Computed values

1. rhombohedral LaY3Zn3Ga [R3m, no. 160]: LDA (remark: doubtful: it includes the strain energy of another functional's geometry) enthalpy of mixing ΔH_mix from the R-3m end members La4Zn3Ga and Y4Zn3Ga 21.95 meV/atom